According to HSE06 on r2SCAN+rVV10 geometries, ZrO$_{2}$:Sn (Pca2₁, Sn on 25% of cation sites) (zero stress, single Zr$_{24}$Sn$_{8}$O$_{64}$ SQS, lowest-energy unconstrained switching path found, 32 f.u. reversed) has a calculated bandgap energy (at the transition state) of 5.40 eV.
According to r2SCAN, a Zn atom (bonded to 4 O; 3.30 Å from the defect) at an O vacancy (charge 0; the missing O was bonded to 4 Zn; nearest metals Zn at 1.5 Å, Zn at 1.8 Å, Zn at 1.9 Å, Zn at 2.8 Å and Zn at 3.3 Å) in amorphous phase of In-Ga-Zn-O with 1:1:4 cation stoichiometry (remark: not checked against measurements; a learned potential made the glass; with the core hole its sign may differ) has an initial-state Zn 1s core-level shift (CLS) from the mean Zn binding energy in the defect-free film of 0.03 eV and an initial-state contribution to the Zn 1s binding energy shift, referenced to the same atom with no defect present of -0.38 eV.
According to r2SCAN on r2SCAN+rVV10 geometries, a C atom (bonded to 3 H and Ga; one of 3 alike) of intact adsorbed GaMe3 on α-cristobalite SiO$_{2}$(101) surface with 2.4 OSi(CH3)3 and 2.4 OH groups per nm² (adsorbed at a surface density of 0.61 × 10¹⁴ per cm²) (remark: one of several forms of this termination) has a ground-state partial charge on C from Bader analysis of -0.35 e, a Bader charge of C with the core hole (hole charge included) of -1.20 e, an adsorbate's uptake of Bader electrons in response to core ionisation (overstates the charge transfer) of 0.10 and a full span of initial-state C 1s XPS shifts within the set of like atoms (highest − lowest) of 0.37 eV.
At the r2SCAN+rVV10 level, single K atom on freestanding 1H-MoSe$_{2}$ monolayer with an Se divacancy formed by removing the top and bottom Se atoms of one column (TS for passing through the sheet) (remark: the highest hop lies on one face, not in the crossing) shows an energy cost of deforming the sheet of 4.87 eV.
At the TASK on r2SCAN geometries level, Mo-substituted SnO$_{2}$ (P42/mnm, 2.08% of the Sn sublattice, dopant concentration 5.7×10²⁰ cm⁻³) (periodically repeated neutral dopants, lattice constants fixed at the undoped r2SCAN values, no SOC) (remark: not checked against measurements; one dopant per cell can't show mixed charge states) shows a ratio of free-carrier concentration in the host bands to dopant concentration of 0.00.
At the PW6B95-D3(BJ)//ωB97X-D3(BJ) level, an intermediate of the gas-phase silylation Ru(MeCp)2 + SiH4 → Ru(MeCp)(SiH3) + MeCpH (singlet, whose only reacting bonds are the old Ru-C and the new Ru-Si; MeCpH: 1-methylcyclopentadiene) (remark: not checked against measurements) shows a relative enthalpy at 298 K (vs. separated reactants) of 114.3 kJ/mol.
At the r2SCAN-D4/SMD//B3LYP-D4 level, the aqueous cleavage of the Sn-O bond of Sn(CH3)(OH)2-OSn(OH)2CH3 (a cluster model of a tin-oxo resist) by F⁻ (3 added explicit waters, c(etchant) = 1 mol/L, via initial addition of the new group to the metal) (remark: this method missed its lab check; the change with temperature is unreliable; the metal has fewer neighbors than in many solids, so may react far more easily than its film; the metal may hold too few waters; ωB97M-V's barriers on metals are below measured ones; forms with a further bridge, which can be much lower, were left out) shows a log₁₀(k$_{TST}$/s⁻¹) per bond (80 °C, [etchant] = 1 M) of 7.7.
According to PBE0-D3(BJ)//ωB97X-D3(BJ), dissociative electron attachment to gas-phase GeHBr yielding Br⁻ and GeH (remark: not checked against measurements) has a thermochemical threshold at 0 K of 0.24 eV.
According to LAK on r2SCAN geometries, a Ga atom (bonded to 4 O; to 5 O without the defect; 2.31 Å from the defect) at an O vacancy holding one H (charge +1; as H on metal; the missing O was bonded to 2 Ga and 1 Zn; nearest metals Ga at 1.8 Å, Zn at 2.3 Å, Ga at 2.3 Å, Zn at 3.1 Å and Ga at 3.1 Å) in amorphous phase of In-Ga-Zn-O with 1:3:6 cation stoichiometry (remark: such values missed their lab check; a learned potential made the glass) has a C_Q(⁷¹Ga) of 23.2 MHz.
At the ωB97M-V//ωB97X-D3(BJ) level, the gas-phase dissociation InCl2(OEt)⁺ → InCl(OEt) + Cl⁺ (remark: not checked against measurements; the ion is at best metastable) shows an energy change on dissociation at 0 K of 7.40 eV.
At the transition-state theory on optB88-vdW//r2SCAN+rVV10 level, the reaction [CH3S]* + Mo(CO)6 → [CH3S]Mo(CO)5* + CO at a full inhibitor layer of methanethiol (bound by MeSH → CH3S* + ½ H2; 8.1 per nm²) on bare W(110) surface (1.48 nm² supercell, gas pressure 10 Pa) (remark: not checked against measurements; a higher saddle may lie on the way; from a constrained structure, not a true saddle; with estimated vibrations) shows an Arrhenius activation energy E$_{a}$ with the adsorbed state as initial state, T = 250 °C of 2.95 eV, a log10 of the surface reaction rate constant relative to the adsorbed state, k in s⁻¹, T = 250 °C of -18.5 and a log10 of the reactive sticking coefficient at 250 °C of -31.0.
According to B3LYP-D4/C-PCM, the nucleophilic cleavage by F⁻ of the Si–N bond in the Si(NHSiH$_{3}$)$_{2}$(OH)-NHSiH$_{3}$ cluster model of Si3N4 in aqueous media (3 additional explicit water molecules, 1 M etchant, associative mechanism) (remark: this method missed its lab check; ωB97M-V's Si-N barriers are far below those from measured etch rates) has a Gibbs free energy rise ΔG (25 °C, between the two barrier-defining points of ωB97M-V) of 83.7 kJ/mol.
According to PBEsol on rescaled r2SCAN geometries, an unsupported 3.07-nm-thick nanosheet with (111) faces, made of cubic CoSi$_{2}$ (Fm$\bar{3}$m) (conduction along [1$\bar{2}$1] at 300 K, slab of 30 atomic layers cleaved to leave Si 0.77 Å above the underlying Co plane on each face, ordered array of 8.2 N adatoms per nm² on the upper face) (remark: not checked against measurements) has a conductance per unit width in the ballistic limit (Fermi energy shifted by -0.2 eV) of 30.2 G₀/nm, a conductance per unit width in the ballistic limit (Fermi energy shifted by -0.1 eV) of 29.1 G₀/nm, a conductance per unit width in the ballistic limit (Fermi energy shifted by +0.1 eV) of 26.1 G₀/nm and a conductance per unit width in the ballistic limit (Fermi energy shifted by +0.2 eV) of 24.4 G₀/nm.
At the ωB97M-V/C-PCM//B3LYP-D4 level, the reaction of HF$_{2}$⁻ with the cyclic Si(OH)$_{2}$O(SiH$_{2}$O) cluster in water (strained SiO$_{2}$ model, breaking the Si–O bond of Si(OH)$_{2}$-O) (3 additional explicit water molecules, 1 M etchant, associative mechanism) (remark: this method missed its lab check) shows a ΔG of the reactant complex vs. separated reactants (25 °C) of 4.9 kJ/mol, a relative Gibbs energy of TS1 (Si-F bond forming and H transfer, 25 °C, separated reactants taken as zero) of 21.1 kJ/mol, a Gibbs free energy of the intermediate (adduct) relative to the separated reactants at 25 °C of -34.4 kJ/mol, a Gibbs free energy of TS2 (Si–O bond cleavage with H transfer) relative to the separated reactants at 25 °C of -33.2 kJ/mol and a ΔG(separated reactants → product complex) at 25 °C of -103.1 kJ/mol.
According to r2SCAN+rVV10, initially bare RuAl(110), after adsorbing 8.0 I per nm² (1.00 nm² cell) (remark: from a provisional projection; r2SCAN+rVV10's magnetism here may be an artefact) has an initial mean ICOHP of intact Al–Ru backbonds, surface Al later bonded to 1 added I of -1.89 eV and an ICOHP_avg,after of retained Al–Ru back bonds for surface Al coordinated by 1 added I of -1.85 eV.
According to rev-vdW-DF2, the reaction CH3C(O)O* + O* → CH2C(O)O* + OH* on Mo(321) (remark: not checked against measurements) has a ΔE of reaction with adsorbates at infinite separation of 0.47 eV.
At the ωB97M-V//ωB97X-D3(BJ) level, the gas-phase dissociation AlHPh⁻ → AlH + Ph⁻ (remark: not checked against measurements) shows an energy change on dissociation at 0 K of 2.43 eV.
At the r2SCAN-D4//ωB97X-D3(BJ) level, the gas-phase dissociative electron attachment e⁻ + IrCp(CO)(py) → Ir(CO)(py)⁻ + Cp (py: pyridine) (remark: not checked against measurements; a ground state's spin is unsure) shows a thermochemical threshold at 0 K of 1.83 eV.
According to harmonic transition-state theory on optB88-vdW//rev-vdW-DF2, the reaction Al(acac)(CH3)* → Al(acac)* + CH3* on Al-terminated θ-CuAl2(001) (acac: acetylacetonate) (remark: the same calculation in rev-vdW-DF2 missed its lab check on barriers; the surface itself rearranges) has a 300 °C reverse rate constant per site at unit coverages, log10(k/s⁻¹) of 6.0.
At the r2SCAN level, an O atom (bonded to 1 In and 2 Ga; 3.26 Å from the defect) at an O vacancy (charge +2; the missing O was bonded to 1 Ga and 2 Zn; nearest metals Zn at 2.0 Å, Ga at 2.1 Å, Zn at 2.3 Å, In at 3.5 Å and Ga at 3.6 Å) in amorphous phase of In-Ga-Zn-O with 4:2:3 cation stoichiometry (remark: not checked against measurements; a learned potential made the glass; without the cell's charged background, about 0.2 eV higher per unit of positive charge; with the core hole its sign may differ) shows an initial-state O 1s core-level shift (CLS) from the mean O binding energy in the defect-free film of 0.69 eV and an initial-state contribution to the O 1s binding energy shift, referenced to the same atom with no defect present of 0.00 eV.
At the ωB97M-V//PBE0-D3(BJ) level, the gas-phase reaction SeMe2 + NH3 → SeMe(NH2) + CH4 (remark: not checked against measurements) shows a reaction enthalpy ΔH$_{r}$ at T = 298 K of 29.2 kJ/mol, a reaction Gibbs energy, Δ$_{r}$G, at T = 298 K and p = 1 bar of 31 kJ/mol, a reaction Gibbs energy, Δ$_{r}$G, at T = 500 K and p = 1 bar of 32 kJ/mol and a reaction Gibbs energy, Δ$_{r}$G, at T = 700 K and p = 1 bar of 33 kJ/mol.
According to ωB97X-D3(BJ), the pre-reaction complex of the gas-phase ligand exchange ScCl$_{3}$ + SiH(CH$_{3}$)$_{3}$ → ScHCl$_{2}$ + SiCl(CH$_{3}$)$_{3}$ (multiplicity = 1) has a length of the Sc–Cl bond that is cleaved in the reaction of 2.29 Å, a Mayer bond order of the Sc–Cl bond broken in the reaction of 1.01, a length of the Si–H bond that is cleaved in the reaction of 1.53 Å, a Mayer bond order of the Si–H bond broken in the reaction of 0.64, a Sc-H bond distance (bond that forms during the reaction) of 2.00 Å and a Mayer bond order of the Sc–H bond formed in the reaction of 0.29.
According to ωB97M-V//PBE0-D3(BJ), the gas-phase reaction [LuCl3]2 → 2 LuCl3 (remark: not checked against measurements) has a heat of dissociation at 298 K of 219.5 kJ/mol, a reaction Gibbs energy, Δ$_{r}$G, at T = 298 K and p = 1 bar of 168 kJ/mol, a reaction Gibbs energy, Δ$_{r}$G, at T = 500 K and p = 1 bar of 130 kJ/mol and a reaction Gibbs energy, Δ$_{r}$G, at T = 700 K and p = 1 bar of 93 kJ/mol.
According to r2SCAN, the Σ3 (22$\bar{1}$)_1/(001)_2 ATGB (rotation axis [1$\bar{1}$0]) in diamond-cubic Si (remark: from thin grains and few k-points, so it can be tenths of an eV off; the two grains' band edges are offset, which narrows the gap) has a highest occupied level relative to the bulk VBM of 0.23 eV and an energy of the lowest empty state relative to the bulk conduction-band edge of -0.24 eV.